Within r2SCAN+rVV10, the in-layer Al interstitial defect in free-standing ML 2H-WSe2 is found to have a stable charge state at midgap Fermi level of 0.00 e.
an adatom of Cu on free-standing monolayer 2H-WS2 was studied in dielectric-dependent range-separated hybrid r2SCAN (remark: a charge is only barely stable), where its stable charge state at midgap Fermi level equals 1 e, its most positive stable charge state equals 1 e and its most negative stable charge state equals -1 e.
substitutional O at the S site in a freestanding 2H-MoS2 monolayer under a tensile biaxial strain of 2% was studied in r2SCAN+rVV10, where its stable charge state at midgap Fermi level equals 0.00 e.
Within r2SCAN+rVV10, the Ta_Mo-V_Se defect pair in a free-standing 2H-MoSe2 monolayer is found to have a stable charge state at midgap Fermi level of -1 e.